First-principles data

revTPSS predicts that LaLuY2O6 (space group P3m1) has a hole effective mass (harmonic mean over directions) of 1.134 m0.

r²SCAN predicts that a (10-10) slab of ZrTi2C3 (space group P-3m1) (11.0 Å slab) has a density of states within about 0.2 eV of the Fermi energy of 0.472 states/eV per atom.

r²SCAN gives K2Na2H4SeS3 (space group Cm) a formation enthalpy of -0.82 eV per atom.

GGA-PBEsol predicts that Ti substituting for Al (site 3 of 3) in AlGaN2 (space group P3m1) (16.7% Ti) has a unit-cell parameter a of 3.154 angstrom, a c of 15.40 angstrom, an avg. dopant–NN distance (4 neighbors) of 1.979 angstrom and a relative change in volume per atom of 1.258 %.

GGA-PBE predicts that SiGeO4 (space group P63mc) has a formation enthalpy of -2.12 eV per atom.

MACE-MPA-0 (machine-learned potential) gives the (110) surface of CdO (space group Fm-3m) (10.1 Å film) a surface energy of 1.09 J/m^2. Experiment gives CdO (Fm-3m) a mean surface energy of 0.5 J/m² (rough surface enthalpy from heat of dissolution of powder, heat of solution calorimetry).

HSE06@PBE predicts that cubic perovskite CsCaF3 (space group Pm-3m) has a calculated Eg of 9.03 eV.

PBE+D3(BJ) predicts that HfPI (space group P3m1) has a highest Gamma-point phonon wavenumber of the calculated cell of 328.6 cm-1.

GGA-PBE predicts that a (100) slab of GaAl2N2As (space group P21) (10.3 Å slab) has a calculated direct band gap of 1.822 eV.

PBE+D3(BJ) predicts that the point defect Fe_Mo (site 1 of 2) in TaMo3S8 (space group P-6m2) (1 out of 9) has a unit-cell parameter a of 3.188 angstrom, a c of 23.89 angstrom, an avg. dopant–NN distance (6 neighbors) of 2.309 angstrom and a relative change in volume per atom of -0.840 %.

HSE predicts that the (11-20) surface of MnZnS2 (space group P3m1) (5.8 Å film) (remark: not the ground state) has a calculated Eg of 2.79 eV.

DFT-LDA gives the point defect P_Al⁰ (next to 1 As and 3 Sb) in Al6As2PSb3 (space group P31m) (36-atom cell, μi = μi(pure element)) (remark: doubtful: it includes the strain energy of another functional's geometry) a formation energy of 1.88 eV.

GGA-PBE predicts that the (110) surface of FeCoPd2 (space group Pmmm) (8.7 Å film) has a net spin moment of 1.41 μB/atom.

HSE06@PBE gives the (110) surface of CaC2-I (space group I4/mmm) (16.2 Å film) a conduction band minimum below the vacuum level of 3.09 eV.

r²SCAN gives a two-dimensional crystal of WMoO4 (space group Cm) (1-layer-thick film) (remark: doubtful: it includes the strain energy of another functional's geometry) a formation enthalpy of -2.05 eV per atom.

r²SCAN predicts that Nb2MoCN2 (space group P-6m2) has a density of states within about 0.2 eV of the Fermi energy of 0.295 states/eV per atom.

HSE06@PBE gives the point defect Se_Te in zinc telluride (ZnTe) (1 out of 16) a calculated maximum gap around the Fermi energy of 2.294 eV and a calculated E_LUMO − E_HOMO of 2.294 eV. In experiments on undoped ZnTe (cubic, F-43m), the band gap is 2.25 eV (300 K).

PBE+D3(BJ) predicts that Bi2Sb2Se3Te2S (space group Pm) has a volume per atom of 28.4 Å3/atom.

DFT-LDA predicts that a neutral Pt vacancy in TiPtS4 (space group P-3m1) (24-atom cell) has a density of states within about 0.4 eV of the Fermi energy of 0.396 states/eV per atom.

GGA-PBE predicts that Nb4VC2N3 (space group P-6m2) has a density of states within about 0.4 eV of the Fermi energy of 0.485 states/eV per atom.

r²SCAN predicts that In2GaAlSb2As2 (space group Pmm2) has a B0 of 56 GPa.

PET-OMat-S+D3(BJ) (machine-learned potential) gives the (10-10) surface of LiBaBi (space group P-62m) (21.8 Å film) a surface energy of 0.65 J/m^2.

r²SCAN gives Ge2SeTe (space group Cm) a unit-cell parameter a of 7.650 angstrom, a b-axis length of 4.063 angstrom, a c of 6.991 angstrom, a D_calc of 5.659 g/cm3, an average distance from each atom to its closest neighbor of 2.667 angstrom and a conventional unit cell angle β of 108.2 °.

DFT-LDA predicts that TaWMo2P4 (space group Pmm2) has a density of states within about 0.4 eV of the Fermi energy of 0.382 states/eV per atom.